Calculated properties

compound; space group; case; functional; remark; result
Pd3Cu3Sn2; #160; -; PET-OMat-S (machine-learned potential); -; ΔH_f -0.25 eV atom⁻¹
Cs3Rb2Br2I3; #139; -; DFT-PBEsol; -; ΔH_f -1.75 eV atom⁻¹
SiSn; #187; -; DFT-r2SCAN; -; θ_D from elastic constants 334.5 K
indium oxybromide; #59; +1.5% uniaxial strain along [010]; PBE+D3(BJ); -; "longest In bond length in the first coordination shell 2.257 angstrom; average transverse strain -0.457 %"
NiPtAg2Cu4; #123; +1.2% biaxial strain in the (001) plane; DFT-PBEsol; -; "near-Fermi-level density of states (DOS, window half-width ≈ 0.4 eV) 0.441 states/eV per atom; strain energy 1.453 meV atom⁻¹; mean in-plane stress (negative in compression) 1.374 GPa"
tin nitride; #159; -; DFT-PBE; -; ΔH_f 0.36 eV atom⁻¹
Ge3Sn3N8; #174; -; rSCAN; doubtful; m_h* (harmonic average over directions) 1.891 mₑ
Pd3Au3Sn2; #25; at 12 GPa; DFT-r2SCAN; -; near-Fermi-level density of states (DOS, window half-width ≈ 0.2 eV) 0.336 states/eV per atom
Ti3NbSi2Ge2; #47; at 16 GPa; DFT-r2SCAN; -; near-Fermi-level density of states (DOS, window half-width ≈ 0.2 eV) 0.515 states/eV per atom
Ca2F3Cl; #160; at 2 GPa; DFT-PBE; -; "unit-cell edge length a 3.861 angstrom; unit cell dimension c 23.35 angstrom; ρ 2.853 g/cm³; avg. NN distance r_NN 2.363 angstrom; shortest Ca–X distance (X in the first shell) 2.245 angstrom; longest Ca bond length in the first coordination shell 2.529 angstrom"
Bi2Sr2MgCu2O8; #139; -; DFT (LDA); -; ΔH_f -2.00 eV atom⁻¹
CaTi2O5; #59; at 10 GPa; DFT-PBE; -; "unit-cell edge length a 3.655 angstrom; unit-cell parameter b 11.35 angstrom; unit cell dimension c 4.428 angstrom; ρ 3.902 g/cm³; avg. NN distance r_NN 1.882 angstrom; shortest Ti–X distance (X in the first shell) 1.725 angstrom"